Hf6PtSn [P3] was studied in PET-MAD-S 1.6 (machine-learned potential), where its relative energy vs. P3̄ ordering equals 2.144 meV atom⁻¹.